Calculated properties

HSE gives Ti substituting for Al in chalcopyrite CuAlS2 (I-42d) (1 in 8) (remark: doubtful) a computed widest gap near the Fermi level of 2.096 eV. In experiments on undoped CuAlS2 (chalcopyrite, I-42d), the band gap is 3.5 eV.
HSE predicts that Li2H2Zn2C2SeO7 (Cm) (two widely spaced dopants) has a computed widest gap near the Fermi level of 4.168 eV, a computed gap between filled and empty levels of 4.168 eV and an interaction energy of the pair (negative for attraction) of -0.468 eV.